Task: estimate the Stillinger-Weber (force field) result for Hg2 Se4 Te1 Zn3 [R3m] (at 8 GPa).
Answer: lowest q = 0 optical phonon frequency ν_opt (minus sign if imaginary) 33.41 cm-1